[r²SCAN] LaNi4Zn [#65]: ε_2^inter(0.5 eV) = 54, ε_2^inter(0.75 eV) = 54, ε_2^inter(1 eV) = 44, ε_2^inter(1.25 eV) = 37, ε_2^inter(1.5 eV) = 32, ε_2^inter(2 eV) = 22
[r²SCAN] Sr3Pd2P4 [#12]: ε_2^inter(3 eV) = 10, ε_2^inter(5 eV) = 5.6
[r²SCAN] Ca2LaZn [#139]: ε_2^inter(3 eV) = 4.0, ε_2^inter(5 eV) = 4.2
[r2SCAN+rVV10] GeIrS3 [#11]: ε_2^inter(0.5 eV) = 3.8, ε_2^inter(0.75 eV) = 7.5, ε_2^inter(1 eV) = 8.2, ε_2^inter(1.25 eV) = 11, ε_2^inter(1.5 eV) = 10, ε_2^inter(2 eV) = 11